First-principles data

Calculations on SiH₂ on Co/Si-terminated CoSi₂(110) with optB88-vdW//rev-vdW-DF2 (remark: the same calculation in rev-vdW-DF2 missed its lab check) yield a formation energy referenced to gas-phase SiH₄ and H₂ of -0.57 eV.
With PBE0-D3(BJ)/SMD//B3LYP-D4, we obtain for the aqueous cleavage of the Si-Si bond of Si(SiH3)(OH)2-SiH3 (a cluster model of silicon) by NH3 (3 further explicit waters, etchant at 1 mol/L, associative path) (remark: this method missed its lab check) a Gibbs free energy change from the separated reactants to the product complex at 25 °C of -38.9 kJ mol⁻¹.
Calculations on antisite Al on the Ni sublattice in Ni₅Al₃ [No. 65] (2a Ni sublattice, a axis shorter than b axis) with r2SCAN + dilute-defect thermodynamics (remark: not checked against measurements) yield an effective energy of formation of the defect at low temperature, stoichiometric crystal of 0.45 eV.
Calculations on the midpoint of the γ-line for 1/6[11-2] slip on (111) in a disordered fcc Cu₀.₅Pd₀.₅ solid solution (local composition same as the bulk alloy (unsegregated)) with r2SCAN (remark: not checked against measurements) yield a GSF energy of 171 mJ/m².
With r2SCAN+rVV10, we obtain for initially bare wurtzite ZnO(10-10), after adsorbing 6.0 HF per nm² (1.34 nm² cell) (remark: a rebuilt layer, which a real surface needn't reach; from a provisional projection) an initial-state average ICOHP of the back bonds to O left unbroken, for surface Zn that gains 1 added F neighbors of -2.12 eV and a post-modification mean ICOHP of surviving back bonds to O at surface Zn bonded to 1 added F of -2.07 eV.
With optB88-vdW//rev-vdW-DF2, we obtain for H₂_ads + O_ads -> OH_ads + H_ads on RuAl(100) (Al-terminated) (remark: not checked against measurements) a reaction energy E_rxn, non-interacting separate adsorbates of -0.36 eV.
With optB88-vdW//rev-vdW-DF2, we obtain for CH₃C(O)CHC(CH₂)O adsorbate on PtSi(011) with Si termination, indexed with axes b < a < c (remark: the same calculation in rev-vdW-DF2 missed its lab check) a reaction energy to form it from the gases CH₄, H₂O and H₂ of 3.23 eV.
Calculations on CCHCHCCHC/Ru(0001) with rev-vdW-DF2 yield a d(C_ads–Ru_surf), shortest of 2.00 Å, a length of the longest C-C bond within the adsorbed species of 1.47 Å and a longest carbon-hydrogen bond length in the adsorbate of 1.10 Å.